First-principles data

When a surface Al atom (bonded to 4 O; 3.1 Å below the adsorbate-free surface's top heavy atom) beside reacted Mo(NMe2)4 (turned into C8H25MoN4 (with H from the slab, on O)) on Al2O3 (amorphous, 7.2 surface OH per nm²) (at a coverage of 0.90/nm²) is calculated with r²SCAN ΔSCF on r²SCAN+rVV10 geometries (remark: its lab check passed, but had no case like this; one small patch, and a learned potential made the glass; the surface is metastable, as it has a lower form; other products may be lower), the XPS chemical shift of Al 2p3/2 from the substrate component is 0.25 eV, the ΔBE_initial(Al 2p3/2) vs. substrate peak is 0.16 eV and the Al 2p3/2 core-level shift from the substrate line (final-state part only) is 0.09 eV.
When a surface Al atom (bonded to 6 Ni and 4 Al, and to Br of the adsorbate; level with the adsorbate-free surface's top heavy atom) beside reacted HBr (split into Br (on Al and Ni) and H (on Ni)) on clean (110) surface of NiAl (at a coverage of 1.08/nm²) is calculated with PBEsol ΔSCF on r²SCAN+rVV10 geometries (remark: its lab check passed, but had no case like this; other products may be lower), the XPS chemical shift of Al 2p3/2 from the substrate component is 0.40 eV.